Computed values

We ran TPSS on MgSc₂Ga in Fm-3m, cubic and found that its formation energy is -0.37 eV per atom.